Calculated properties

With HSE06 hybrid DFT, we obtain for Rb₂MoCl₄Br₂ (I4/mmm, No. 139) a magnetic moment per atom of 0.22 μB per atom.